{"compound": "Pb3S2Se", "space_group": "No. 164", "method": "PBEsol", "GH [GPa]": 32.02, "Hill-averaged Young's modulus [GPa]": 81.12, "elastic stiffness c11 [GPa]": 98.81, "elastic stiffness c12 [GPa]": 30.04, "elastic stiffness c13 [GPa]": 45.20}
{"compound": "BaSrScNbO6", "space_group": "No. 129", "system": "-2.4% uniaxial strain along [110]", "method": "PBE", "energy difference ΔE with respect to the unstrained lattice [meV atom⁻¹]": 7.293, "σ (uniaxial, tension positive) [GPa]": -6.978}
{"compound": "Pb3SSe2", "space_group": "No. 71", "method": "HSE06", "theoretical minimum direct energy gap [eV]": 0.638}
{"compound": "nickeline (NiAs)", "space_group": "P63/mmc", "system": "+2.25% uniaxial strain along [11-20]", "method": "PBE", "density of states N(E) averaged over approximately EF ± 0.2 eV [states/eV per atom]": 0.619, "⟨vF⟩ [10⁵ m/s]": 5.185, "energy difference ΔE with respect to the unstrained lattice [meV atom⁻¹]": 2.538, "σ (uniaxial, tension positive) [GPa]": 2.409}
{"compound": "YScAlN3 (yttrium scandium aluminum nitride)", "space_group": "No. 12", "method": "PBE", "lattice parameter along the a axis [Å]": 10.70, "cell parameter along the b axis [Å]": 3.265, "c [Å]": 8.894, "crystal density [g/cc]": 4.756, "mean nearest-neighbour (NN) spacing [Å]": 2.104, "lattice parameter β (conventional cell) [deg]": 114.2}
{"compound": "LaAlSc2O6 (lanthanum aluminum scandium oxide)", "space_group": "No. 164", "method": "SevenNet-0 (machine-learned potential)", "elastic stiffness c11 [GPa]": 172.6, "elastic stiffness c12 [GPa]": 186.0, "elastic stiffness c13 [GPa]": 112.7, "elastic stiffness c33 [GPa]": 220.3, "elastic stiffness c44 [GPa]": 63.46}
{"compound": "ordered NbS1.5Se0.5", "system": "sheet, +1.2% biaxial strain in its plane", "method": "PBE", "theoretical E_gap [eV]": 0.00}
{"compound": "ordered Cd0.5Zn0.5O", "space_group": "No. 160", "system": "+2% biaxial strain in the (0001) plane", "method": "PET-OMat-S (machine-learned potential)", "energy difference ΔE with respect to the unstrained lattice [meV atom⁻¹]": 5.484, "average in-plane normal stress (+ tensile, − compressive) [GPa]": 2.986}
{"compound": "orthorhombic magnesium silicon nitride", "method": "PBE+D3(BJ)", "cell volume per atom [Å³/atom]": 10.7}
{"compound": "K5LiSe3 (potassium lithium selenide)", "space_group": "No. 189", "method": "HSE06", "theoretical minimum direct energy gap [eV]": 2.246}
{"compound": "Sr2HfNbO6 (strontium hafnium niobium oxide)", "space_group": "No. 123", "system": "at 9 GPa", "method": "r2SCAN", "cell volume per atom [Å³/atom]": 13.0}
{"compound": "PbSi3C3Sn", "space_group": "No. 156", "system": "-0.8% biaxial strain in the (0001) plane", "method": "rev-vdW-DF2", "remark": "doubtful: the k-mesh, or the interpolation on it, may be too coarse", "density of states N(E) averaged over approximately EF ± 0.2 eV [states/eV per atom]": 0.218}
{"compound": "LiBiHf2O6 (lithium bismuth hafnium oxide)", "space_group": "No. 12", "method": "PBE", "average electron effective mass [m0]": 1.57}
{"compound": "TaTi3C4", "space_group": "P-43m", "method": "PET-OMat-S (machine-learned potential)", "remark": "without LO-TO splitting", "maximum zone-center phonon frequency (no LO-TO splitting) [cm-1]": 746}
{"compound": "tetrataenite (NiFe)", "system": "started as Cmmm", "method": "r2SCAN", "remark": "doubtful: it includes the strain energy of another functional's geometry", "total-energy difference E − E_P4mm [meV atom⁻¹]": -34.31}
{"compound": "ordered Ge0.2Sn0.8", "space_group": "No. 166", "system": "+1.2% uniaxial strain along [010]", "method": "GFN1-xTB (tight binding)", "energy difference ΔE with respect to the unstrained lattice [meV atom⁻¹]": 0.798, "σ (uniaxial, tension positive) [GPa]": 0.572}